Calculated properties

Formula; Symmetry; Theory; Lowest zone-center optical phonon frequency (negative if imaginary) [1/cm]
GeNb2GaSb2; P-4m2; PBEsol; 110.6